1. bare Mo(110) versus AlN(0001), with NH2 on three in four of the top Al atoms and NH3 on the rest, initial uptake of MoCl5 after the inhibitor pyridine (100 Pa; a full layer wherever it stays), precursor at 10 Pa: transition-state theory on optB88-vdW//r2SCAN+rVV10 (no better than guessing on published processes) (remark: r2SCAN+rVV10 missed its lab check on sticking probabilities; first steps on ideal surfaces, not a film's selectivity; this approach missed its lab check on selectivity; uptake on AlN may be too low; uptake on Mo(110) may be too high) base-10 logarithm of the uptake rate on Mo(110) relative to AlN at 250 °C 2.9